crystal; case; method; remark; Eb (Marcus), electron capture, q = 0 [eV]
4H-SiC; fluorine-vacancy pair (FC–VC), both defects at cubic (k) sites of the C sublattice, net magnetic moment 1 μB when the charge is 0 and 0 μB when it is -1; DFT-HSE06; "other motions may carry the capture; the carrier changes its orbital on the way; one vibration describes it poorly; such barriers missed their lab check, and real ones can be far lower"; 0.04